With r2SCAN, we obtain for an O atom (bonded to 1 In, 1 Ga and 1 Zn; 3.20 Å from the defect) at an O vacancy (charge +2; the missing O was bonded to 1 In, 1 Ga and 1 Zn; nearest metals In at 2.5 Å, Zn at 2.7 Å, Ga at 2.8 Å, Zn at 3.0 Å and In at 3.1 Å) in amorphous InGaZnO4 of low density (5.24 g/cm³) (remark: such values missed their lab check; a learned potential made the glass) a ¹⁷O QCC (C_Q) of 5.37 MHz and a η_Q of 0.26.